DFT results

Mg3ZnSe2S2 (Cm)
functional: DFT (PBEsol)
ΔH_mix relative to Mg3ZnSe4 (Cm) and Mg3ZnS4 (Cm): 8.794 meV atom⁻¹